Calculated properties

At the TASK on r²SCAN geometries level, P63mc 4H-SiC with 6.25% V occupancy of the Si sublattice (3.0×10²¹ cm⁻³) (periodic array of neutral dopants, site beside 4 C (quasi-cubic), at the undoped r2SCAN lattice, no spin-orbit coupling) (remark: not checked against measurements) shows a shift on doping of the lowest level into which the valence band edge splits (majority spin) of -1.586 eV, a spectral weight of the lowest level into which the valence band edge splits (majority spin) of 7 %, a shift on doping of the second-lowest level into which the valence band edge splits (majority spin) of -0.146 eV and a spectral weight of the second-lowest level into which the valence band edge splits (majority spin) of 83 %.
According to RPBE//rev-vdW-DF2, (CH$_{3}$)$_{3}$CNH$_{2}$ adsorbed on the Rh(111) surface with 1.9 preadsorbed acetylacetonate ligands per nm² (1.57 nm² cell, acac: acetylacetonate) (remark: the same calculation in rev-vdW-DF2 missed its lab check on clean surfaces) has an adsorption energy (negative if bound) of 0.14 eV.
At the ωB97M-V//r²SCAN+rVV10 level, acetic acid adsorbed on amorphous Si3N4 with 4.3 F and 4.3 NH per nm² (coverage 0.86 per nm², reacted: split into C2H3O2 (on Si) and H (on N), 1 O-H bond opened) (remark: not checked against measurements; one small patch, and a learned potential made the glass; the surface is metastable, as it has a lower form; other products may be lower) shows a reactive adsorption energy from the gas (negative if exothermic) of -0.95 eV.
At the RPBE on rescaled PBEsol geometries level, the Au impurity on the (111) surface of copper [Fm-3m, No. 225] (unreconstructed vicinal (557), step type: A (close-packed, square microfacet), terrace width: 12.4 Å, coverage: 1 Au/7.6 Å of step) (remark: the same calculation in r2SCAN+rVV10 missed its lab check; the binding is too near zero to tell its sign) shows a binding energy to the step (from its best terrace site to its best step site, positive if it gathers at steps) of 0.05 eV, a change in the step energy per length (on moving the Au from the terrace to the step) of -7 meV/Å, a log10 of the ratio of its best step site's occupancy to its best terrace site's (dilute Boltzmann estimate at 25 °C) of 0.9, a log10 of the ratio of its best step site's occupancy to its best terrace site's (dilute Boltzmann estimate at 200 °C) of 0.6 and a log10 of the ratio of its best step site's occupancy to its best terrace site's (dilute Boltzmann estimate at 400 °C) of 0.4.
At the r²SCAN level, N substituting for O, with H added, near the a-Al$_{2}$O$_{3}$/a-In$_{3}$GaZn$_{2}$O$_{8}$ interface (6.9 Å into the a-In$_{3}$GaZn$_{2}$O$_{8}$ from interface 1) (remark: one site in one model; not checked against measurements) shows a binding energy (positive if bound) relative to a free H atom (charge 0 before and after) of 4.80 eV and a binding energy (positive if bound) relative to a free H atom (Fermi level at the CBM of amorphous In3GaZn2O8) of 3.99 eV.
At the binary-encounter-Bethe (BEB) theory on G0W0 levels//ωB97X-D3(BJ) level, gaseous HfPhCl3 (name: trichloro(phenyl)hafnium) (remark: not checked against measurements) shows a peak total electron-impact ionization cross section of 28.0 Å² and an electron energy at the peak of the ionization cross section of 70 eV.
At the r²SCAN level, amorphous Ru$_{80}$P$_{20}$ with one added Nb atom (relaxed from the largest voids, site-averaged) (remark: not checked against measurements; a learned potential made the glass; other atoms move most in some hops) shows a solution energy at the easiest hop's saddle (against bulk Nb) of 1.13 eV.
According to r²SCAN, Sr on Si's site in ZrSiO4 [I41/amd] (remark: the spin is unsure) has a unpaired electrons (charge 0) of 0.0, a unpaired electrons (charge -1) of 1 and a unpaired electrons (charge -2) of 0.0.